{"formula": "Cu2Si", "sg": "P-62m, #189", "case": "neutral vacant Si site (Va_Si) (site 1 of 2), 27-atom supercell", "xc": "HSE06", "DOS within ~0.4 eV of E_F [states/eV per atom]": 0.199}